CeHPo [#187] by r²SCAN -> sizes of spin moments (with spin-orbit coupling, Ce) 0.94 μB
UPu<sub>2</sub>S<sub>5</sub> [#62] by r²SCAN -> site moments (U) 1.82 μB, site moments (Pu) 4.82 μB
AgAu<sub>6</sub>In [#38] by r²SCAN -> reflectance (450 nm) 53 %, reflectance (550 nm) 70 %, reflectance (633 nm) 78 %, reflectance (650 nm) 79 %
FeRh<sub>2</sub>Zn [#225] by r²SCAN -> colour CIELAB (L*) 83, colour CIELAB (a*) 0.00, colour CIELAB (b*) -2, colour CIELAB (C*) 2